Calculations on ordered GeHf0.5Zr0.5O3 (P4/mmm, no. 123) (at 10 GPa) with GGA-PBEsol yield a theoretical minimum direct energy gap of 1.569 eV. With GW (G₀W₀@PBE), we obtain for InGaAlP3 (indium gallium aluminum phosphide) (P3m1, no. 156) (+4.5% shear strain between [0001] and [11-20]) a theoretical minimum direct energy gap of 1.584 eV.